Computed values

Within PBE+D3(BJ), VSnS4 (P2/m) (remark: not the ground state) is found to have a net spin moment of 0.0 μB per atom.

As measured, FeF2 (amorphous) has a saturation moment per atom of 1.3 μB (film, approximate; saturated at high field, below 21 K, magnetization). Within r²SCAN0, rutile FeF2 (P42/mnm, #136) (-0.5% axial strain in the [001] direction) is found to have a net spin moment of 0.0 μB per atom.

Within DFT (LDA), VSe2 (P-3m1, #164) (+1.5% (0001) biaxial strain) is found to have a net spin moment of 0.0 μB per atom.

FeIrMn2 (Fm-3m, #225) (-0.5% axial strain in the [001] direction) was studied in DFT-PBEsol, where its net spin moment equals 1.8 μB per atom.